DFT results

formula & case & theory & remark & trap energy E$_{T}$ − E$_{V}$ for the +1/0 transition, with respect to the a-InGaZnO$_{4}$ valence band [eV] \\
\hline
an O vacancy with added NH near the interface of amorphous SiO2 on amorphous InGaZnO4 & 0.3 Å into the amorphous SiO2 from interface 1 & DFT-r2SCAN & one site in one model; a metastable level in HSE06; the passivant doesn't stay bonded at the defect; the same calculation in HSE06 missed its lab check & 0.90 \\